Simulation summary

MnAl2TiO6 (R3) by DFT-PBEsol (remark: not the ground state) -> elastic constant C44 90.36 GPa, largest spin moment on one atom 4.030 μB, Poisson's ratio (Hill average) 0.297, longitudinal speed of sound in a polycrystal 8.754 km/s, transverse speed of sound in a polycrystal 4.704 km/s, elastic Debye temperature 739.8 K
CoTiVO4 (Cm) by EV93 -> net magnetic moment 0.00 μB/atom